First-principles data

| compound | method | DOS near E<sub>F</sub> (about ±0.2 eV) [states/eV per atom] | mean Fermi velocity ⟨v<sub>F</sub>⟩ [10⁵ m/s] |
|---|---|---|---|
| NiAs-type niobium(II) sulfide | DFT (r2SCAN) | 0.650 | 5.362 |